First-principles data

| Formula | Space group | Case | Functional | Remark | Result |
|---|---|---|---|---|---|
| monoclinic ZrO₂ | - | Pt_{Zr} center, spin magnetic moments of 1 and 0 μB in charge states -3 and -4, respectively, metastable in charge state -4 | r²SCAN | one charge is never the lowest (negative U); it has rearranged away from the named sites; such values missed their lab check | relaxation energy (charge -3, from the geometry of charge -4) 1.44 eV; Huang Rhys factor (charge -3, from the geometry of charge -4) 77; effective phonon energy (charge -3, along the -3/-4 configuration coordinate) 16 meV; effective phonon energy (charge -4, along the -3/-4 configuration coordinate) 18 meV |
| ZnSe | - | Se_{Zn} center, total magnetization (μB): 0 for q = 0, 1 for q = -1 | r²SCAN | a lower electronic state was found; such values missed their lab check | relaxation energy (charge 0, from the geometry of charge -1) 0.91 eV |
| diamond cubic Si | Fd-3m | Zn on Si's site next to interstitial Cu, net spin 1 μB at charge 0 and 0 μB at charge -1 | DD-r2SCAN | such values missed their lab check | relaxation energy (charge 0, from the geometry of charge -1) 0.08 eV; Huang Rhys factor (charge 0, from the geometry of charge -1) 4.5; effective phonon energy (charge 0, along the 0/-1 configuration coordinate) 19 meV; relaxation energy (charge -1, from the geometry of charge 0) 0.11 eV; Huang Rhys factor (charge -1, from the geometry of charge 0) 5.0; effective phonon energy (charge -1, along the 0/-1 configuration coordinate) 22 meV |
| Ge | - | Al_{Ge}-Al_{Ge}, total magnetization (μB): 0 for q = 0, 1 for q = -1 | HSE06 | the pair isn't bound at some charges; one charge would lose its carrier to a band; such values missed their lab check | relaxation energy (charge 0, from the geometry of charge -1) 0.00 eV; Huang Rhys factor (charge 0, from the geometry of charge -1) 0.22; effective phonon energy (charge 0, along the 0/-1 configuration coordinate) 15 meV; relaxation energy (charge -1, from the geometry of charge 0) 0.10 eV; Huang Rhys factor (charge -1, from the geometry of charge 0) 4.4; effective phonon energy (charge -1, along the 0/-1 configuration coordinate) 23 meV |